First-principles data

With DFT-r2SCAN, we obtain for the (11-20) surface of AuCu (space group R-3m) (12.7 Å film) a work function of 4.7 eV. With HSE06+D3, we obtain for Pt3NiS8 (space group R-3m) a theoretical band gap of 0.9 eV. With HSE06+D3(BJ), we obtain for an As-on-Te substitution (site 2 of 3) in Zr2Ti2Se5Te3 (space group P1) (1 in 9) a density of states within about 0.4 eV of the Fermi level of 0.136 states/eV per atom. With RPA@PBEsol, we obtain for Mn4Al3Zn (space group Im-3m) (remark: doubtful: it includes the strain energy of another functional's geometry) a formation energy of -0.1 eV per atom.